Calculated properties

Calculations on Sc2CuGa9 (P4/mmm) with r²SCAN yield a lightness (L*) of 89, an a* (CIELAB colour) of 0.00, a b* coordinate in CIELAB colour space of 1 and a CIE 1976 a,b chroma of 1.